DFT results

Q: What does DFT-r2SCAN give for a neutral O vacancy (next to 2 Ti) in Sr3NbTi2O9 (P-3m1) (30-atom cell)?
A: The average outward displacement of the defect's nearest neighbors is 0.037 Å and the maximum atomic displacement in the host lattice is 0.190 Å.

Q: What does DFT-r2SCAN give for the (001) surface of Ni₄ZnO₅ (Immm) (14.6 Å film) (remark: not the ground state)?
A: The magnetic moment is 0.8 μ_B/atom.

Q: What does DFT (LDA) give for V(Ru)× in YMnRuC₂ (I-4m2) (25-atom cell, from the pure elements) (remark: doubtful: it includes the strain energy of another functional's geometry)?
A: The E_form is 1.9 eV.

Task: estimate the DFT-PBEsol result for Zr₃Ni (Cmcm).
Answer: enthalpy of formation -0.3 eV/atom

Q: What does DD-r2SCANH give for V(Se)× (next to 3 Cd and 1 Mg) in MgCdSSe (Pm) (32-atom cell)?
A: The calculated max. energy gap near E_F is 3.257 eV and the calculated HOMO-LUMO energy gap ΔE_HL is 3.257 eV.

Q: What does MS1 give for V(Cl)× (next to 3 Cd) in a sheet of MgCd₂Cl₆ (27-atom cell)?
A: The net μ_spin per cell is 1 μB and the highest spin moment of any atom is 0.126 μB.

Q: What does rVV10 give for Ir(Ta) (13-fold site) in Ta₂Se (P4/nmm) (1 in 16)?
A: The electronic density of states near the Fermi level (within about 0.4 eV) is 0.568 states/eV per atom.

Task: estimate the DFT-HSE06 result for Mg₂CoSn (P6₃/mmc).
Answer: electronic density of states near the Fermi level (within about 0.4 eV) 0.437 states/eV per atom

Task: estimate the TASK result for Na substituting for W in scheelite-type BaWO4 (I41/a) (1 in 8).
Answer: calculated max. energy gap near E_F 3.041 eV and calculated HOMO-LUMO energy gap ΔE_HL 0.000 eV

Q: What does DFT-PBEsol give for FePdAl₂ (P4/mmm) (remark: without LO-TO splitting)?
A: The top zone-centre optical mode is 427 cm^-1.

Task: estimate the AM05 result for Si(Ba)× in trigonal barium disilicide (P-3m1) (27-atom cell, Si-rich) (remark: doubtful: it includes the strain energy of another functional's geometry).
Answer: E_form 1.8 eV

Q: What does vdW-DF-C09 give for an atomically thin sheet of W₂SnS₅Te (Cm) (1 layer) (remark: doubtful)?
A: The IP is 5.8 eV.

Task: estimate the DFT (LDA) result for In(Si) in A15 trimolybdenum silicide (Pm-3n) (1 in 8) (remark: doubtful: it includes the strain energy of another functional's geometry).
Answer: substitution energy E_sub 2.0 eV

Q: What does DFT-r2SCAN give for a neutral Ge vacancy (next to 4 Ni, 1 Pd and 4 Rh) in RhPdNi2Ge2 (P4mm) (24-atom cell, from the pure elements)?
A: The E_form is 3.6 eV.

Q: What does DFT-HSE06 give for the (100) surface of Pb₄SnSe₅ (C2/m) (12.4 Å film)?
A: The surface energy is 0.3 J/m2.

Q: What does DFT-PBEsol give for the (001) surface of CrRh2 (I41/amd) (11.3 Å film)?
A: The work function φ is 5.0 eV.